Crystal & Symmetry & Theory & Result \\
\hline
V$_{6}$Ge$_{2}$B & P$\bar{6}$2m & r2SCAN & stiffness coefficient c$_{11}$ 328 GPa; stiffness coefficient c$_{12}$ 116 GPa; stiffness coefficient c$_{13}$ 94.4 GPa; stiffness coefficient c$_{33}$ 283 GPa; stiffness coefficient c$_{44}$ 117 GPa \\
Zr$_{2}$Ni$_{9}$Ga & P4/mmm & r2SCAN & stiffness coefficient c$_{11}$ 273 GPa; stiffness coefficient c$_{12}$ 148 GPa; stiffness coefficient c$_{13}$ 155 GPa; stiffness coefficient c$_{33}$ 265 GPa; stiffness coefficient c$_{44}$ 115 GPa; stiffness coefficient c$_{66}$ 104 GPa \\
PuCoC$_{2}$ & Amm2 & r2SCAN & stiffness coefficient c$_{44}$ 146 GPa; stiffness coefficient c$_{55}$ 80.9 GPa; stiffness coefficient c$_{66}$ 90.8 GPa \\
NiCr$_{2}$Ti$_{3}$(PO$_{4}$)$_{6}$ & P1 & r2SCAN+U & stiffness coefficient c$_{45}$ 1.4 GPa; stiffness coefficient c$_{46}$ 3.1 GPa; stiffness coefficient c$_{56}$ 1.8 GPa \\